Calculated properties

Cd3 S1 Se2 Te3 Zn3 (Cm) by PBEsol → formation energy from the elements -0.48 eV per atom
As2 S3 Sb4 Se6 (P-1) by r2SCAN+D3(BJ) → formation energy from the elements -0.24 eV per atom
Ca1 Cu3 O4 (Cmmm) by MACE-MPA-0 (machine-learned potential) → formation energy from the elements -1.26 eV per atom
A15 Ta3Si (Pm-3n) by r2SCAN → formation energy from the elements -0.30 eV per atom [experimental value: Ta3Si (P42/n): formation enthalpy = -154 kJ/mol (298 K)]
Nb4VRu (P4/mmm) by BEEF-vdW (remark: doubtful: it includes the strain energy of another functional's geometry) → formation energy from the elements -0.12 eV per atom
Co5 Cr2 Mo1 (Cmmm) by PET-OMat-S (machine-learned potential) → formation energy from the elements 0.09 eV per atom
In2 Rh1 (P-62m) by N12 (remark: doubtful: it includes the strain energy of another functional's geometry) → formation energy from the elements -0.32 eV per atom
Ru2Co3Ni5 (P3m1) by HSE06 (remark: doubtful) → formation energy from the elements 0.07 eV per atom